Ti3Cu4 (I4/mmm), Mg_Ti center (10-fold site), 1 in 15 | r2SCAN | lattice constant a: 3.115 Å | lattice constant c: 19.81 Å | mean distance from the doped site to its 10 nearest neighbours: 2.660 Å | change in volume per atom: 0.206 %
In7GaSe6S2 (P3m1) | r²SCAN+D3(BJ) | lattice constant a: 3.948 Å | lattice constant c: 33.42 Å
VSnS2Se2 (P-3m1), Sb_Sn center, 1 in 4 | r²SCAN+D3(BJ) | lattice constant a: 3.560 Å | lattice constant c: 11.99 Å | mean distance from the doped site to its 6 nearest neighbours: 2.581 Å | change in volume per atom: 0.328 %
Mo3B2 (P4/mbm), Ge_Mo center (6-fold site), 8.33% Ge | r2SCAN | lattice constant a: 6.025 Å | lattice constant c: 3.158 Å | mean distance from the doped site to its 6 nearest neighbours: 2.451 Å | change in volume per atom: 0.823 %
Y8ZnTe4Se3 (R-3m) | r2SCAN | lattice constant a: 8.407 Å | lattice constant c: 21.11 Å
CoSe (R3m), Bi_Se center, 1 in 15 | r2SCAN | lattice constant a: 9.984 Å | lattice constant c: 3.271 Å | mean distance from the doped site to its 5 nearest neighbours: 2.579 Å | change in volume per atom: 1.786 %
CoPdAu2In (P3m1), Hg substituting for In, 1 in 6 | r2SCAN | lattice constant a: 4.312 Å | lattice constant c: 5.672 Å | mean distance from the doped site to its 11 nearest neighbours: 2.978 Å | change in volume per atom: 0.178 %
Hf3SnO8 (P2) | HSE06 | lattice constant a: 4.879 Å | lattice constant b: 5.729 Å | lattice constant c: 5.221 Å